{"compound": "B2 TiRh", "method": "DFT-LDA", "density of states N(E) averaged over approximately E_F ± 0.2 eV [states/eV per atom]": 1.534}
{"compound": "hcp iridium", "method": "DFT (PBEsol)", "density of states N(E) averaged over approximately E_F ± 0.2 eV [states/eV per atom]": 1.156}
{"compound": "Ni4Hg3Sn3", "space_group": "P2/m, No. 10", "system": "biaxial ε_∥ = +1.5%, (001) plane", "method": "DFT (PBE)", "density of states N(E) averaged over approximately E_F ± 0.2 eV [states/eV per atom]": 0.507, "E(ε) − E(0) [meV per atom]": 2.948, "mean biaxial stress (tension positive) [GPa]": 1.802}
{"compound": "Ta2GeSn", "space_group": "P3m1, No. 156", "method": "rVV10", "density of states N(E) averaged over approximately E_F ± 0.2 eV [states/eV per atom]": 0.533, "⟨v_F⟩ [10⁵ m/s]": 4.394}
{"compound": "CuNiSeTe", "space_group": "R3m", "system": "at 4 GPa", "method": "DFT (PBEsol)", "density of states N(E) averaged over approximately E_F ± 0.2 eV [states/eV per atom]": 0.598, "⟨v_F⟩ [10⁵ m/s]": 5.669}
{"compound": "Sn2Ge5Si", "space_group": "P3m1, No. 156", "method": "DFT (PBEsol)", "density of states N(E) averaged over approximately E_F ± 0.2 eV [states/eV per atom]": 0.120}
{"compound": "Sn3Ge7", "space_group": "R3m, No. 160", "system": "biaxial ε_∥ = +2.25%, (0001) plane", "method": "DFT (PBE)", "density of states N(E) averaged over approximately E_F ± 0.2 eV [states/eV per atom]": 0.128, "E(ε) − E(0) [meV per atom]": 8.466, "mean biaxial stress (tension positive) [GPa]": 2.166}
{"compound": "Pt3NiSi4", "space_group": "Pm, No. 6", "system": "biaxial ε_∥ = +2%, (010) plane", "method": "LAK", "density of states N(E) averaged over approximately E_F ± 0.2 eV [states/eV per atom]": 0.279}